First-principles data

Within DFT-r2SCAN, the 119Sn Mössbauer spectrum of Mg16Al12Sn in Cm is found to have an isomer shift against CaSnO3 or SnO2 (Sn) of 2.28 mm/s, a quadrupole splitting (Sn) of -0.51 mm/s, a field gradient Vzz (Sn) of 6.02 ×10²¹ V/m² and a field gradient's asymmetry (Sn) of 0.38.
Within DFT-r2SCAN, Sn-119 Moessbauer spectrometry of La₂Pt₄SnSb₃ in P-4m2 is found to have an isomer shift against CaSnO3 or SnO2 (Sn) of 1.85 mm/s, a quadrupole splitting (Sn) of 1.06 mm/s, a field gradient Vzz (Sn) of -12.7 ×10²¹ V/m² and a field gradient's asymmetry (Sn) of 0.00.
Sn-119 Moessbauer spectrometry of YNiSn in Pnma was studied in DFT-r2SCAN, where its isomer shift against CaSnO3 or SnO2 (Sn) equals 1.65 mm/s, its quadrupole splitting (Sn) equals -0.84 mm/s, its field gradient Vzz (Sn) equals 10.1 ×10²¹ V/m² and its field gradient's asymmetry (Sn) equals 0.12.
Within DFT-r2SCAN, Sn-119 Moessbauer spectrometry of Nb₁₄MoSn in P4/mmm is found to have an isomer shift against CaSnO3 or SnO2 (Sn) of 1.43 mm/s, a quadrupole splitting (Sn) of 0.02 mm/s, a field gradient Vzz (Sn) of -0.26 ×10²¹ V/m² and a field gradient's asymmetry (Sn) of 0.00.
The 119Sn Mössbauer spectrum of Y6Sn2BiSe3 in C2/m was studied in r2SCAN+rVV10, where its isomer shift against CaSnO3 or SnO2 (Sn) equals 1.88 mm/s, its quadrupole splitting (Sn) equals 0.04 mm/s, its field gradient Vzz (Sn) equals -0.50 ×10²¹ V/m² and its field gradient's asymmetry (Sn) equals 0.38.
Sn-119 Moessbauer spectrometry of stannite Ag₂ZnSnTe₄ was studied in r2SCAN+rVV10, where its isomer shift against CaSnO3 or SnO2 (Sn) equals 1.97 mm/s, its quadrupole splitting (Sn) equals -0.16 mm/s, its field gradient Vzz (Sn) equals 1.87 ×10²¹ V/m² and its field gradient's asymmetry (Sn) equals 0.00.
Sn-119 Moessbauer spectrometry of Ba₂SnBiSb in Pmmn was studied in r2SCAN+rVV10, where its isomer shift against CaSnO3 or SnO2 (Sn) equals 2.14 mm/s, its quadrupole splitting (Sn) equals 2.31 mm/s, its field gradient Vzz (Sn) equals -27.4 ×10²¹ V/m² and its field gradient's asymmetry (Sn) equals 0.34.
Within DFT-r2SCAN, Sn-119 Moessbauer spectrometry of ZnFeSnF₆ in C2 is found to have an isomer shift against CaSnO3 or SnO2 (Sn) of 4.45 mm/s, a quadrupole splitting (Sn) of -0.19 mm/s, a field gradient Vzz (Sn) of 2.08 ×10²¹ V/m² and a field gradient's asymmetry (Sn) of 0.92.
Sn-119 Moessbauer spectrometry of Pd₈Ga₂Sn in C2/m was studied in DFT-r2SCAN, where its isomer shift against CaSnO3 or SnO2 (Sn) equals 1.55 mm/s, its quadrupole splitting (Sn) equals 0.86 mm/s, its field gradient Vzz (Sn) equals -10.4 ×10²¹ V/m² and its field gradient's asymmetry (Sn) equals 0.01.
Sn-119 Moessbauer spectrometry of SnBS₃ in P2₁/c was studied in r2SCAN+rVV10, where its isomer shift against CaSnO3 or SnO2 (Sn) equals 3.62 mm/s, its quadrupole splitting (Sn) equals 0.87 mm/s, its field gradient Vzz (Sn) equals -9.71 ×10²¹ V/m² and its field gradient's asymmetry (Sn) equals 0.70.
Within DFT-r2SCAN, Sn-119 Moessbauer spectrometry of RhPdCuSn in F-43m is found to have an isomer shift against CaSnO3 or SnO2 (Sn) of 1.33 mm/s and a quadrupole splitting (Sn) of 0.00 mm/s.
Within DFT-r2SCAN, the 119Sn Mössbauer spectrum of CaSnP4O12 in C2/c is found to have an isomer shift against CaSnO3 or SnO2 (Sn) of 4.67 mm/s, a quadrupole splitting (Sn) of 0.16 mm/s, a field gradient Vzz (Sn) of -1.76 ×10²¹ V/m² and a field gradient's asymmetry (Sn) of 0.90.
Within DFT-r2SCAN, Sn-119 Moessbauer spectrometry of ScMg₂Sn in P4/mmm is found to have an isomer shift against CaSnO3 or SnO2 (Sn) of 1.76 mm/s, a quadrupole splitting (Sn) of -1.07 mm/s, a field gradient Vzz (Sn) of 12.9 ×10²¹ V/m² and a field gradient's asymmetry (Sn) of 0.00.
Within DFT-r2SCAN, Sn-119 Moessbauer spectrometry of YMgInSn in Pmmm is found to have an isomer shift against CaSnO3 or SnO2 (Sn) of 2.05 mm/s, a quadrupole splitting (Sn) of -1.60 mm/s, a field gradient Vzz (Sn) of 18.2 ×10²¹ V/m² and a field gradient's asymmetry (Sn) of 0.60.
Sn-119 Moessbauer spectrometry of ZnSnVF₆ in P-31c was studied in DFT-r2SCAN, where its isomer shift against CaSnO3 or SnO2 (Sn) equals 4.60 mm/s, its quadrupole splitting (Sn) equals 0.13 mm/s, its field gradient Vzz (Sn) equals -1.53 ×10²¹ V/m² and its field gradient's asymmetry (Sn) equals 0.00.
Within DFT-r2SCAN, the 119Sn Mössbauer spectrum of Sc6Sn2B in Fm-3m is found to have an isomer shift against CaSnO3 or SnO2 (Sn) of 1.61 mm/s and a quadrupole splitting (Sn) of 0.00 mm/s.